Calculated properties

When interstitial H near the Al2O3–InAs(001) interface (In-terminated InAs) (7.1 Å into the InAs from interface 1, the upper cation-terminated (001) face of InAs against Al2O3, bonded to 1 As at charge +1, bonded to 1 In at charge -1) is calculated with TASK (remark: one site in one model; one charge is only metastable; its depth differs with its charge; the same calculation in HSE06 missed its lab check), the ε(+1/-1) − E_VBM, InAs is 0.78 eV. When interstitial H near the HfO2–InAs(001) interface (In-terminated InAs) (7.1 Å into the InAs from interface 2, the lower cation-terminated (001) face of InAs against HfO2, bonded to 1 As at charge +1, bonded to 1 In at charge -1) is calculated with HISS (remark: one site in one model; one charge is only metastable; its depth differs with its charge; the same calculation in HSE06 missed its lab check), the ε(+1/0) − E_VBM, InAs is 1.60 eV and the ε(+1/-1) − E_VBM, InAs is 1.07 eV.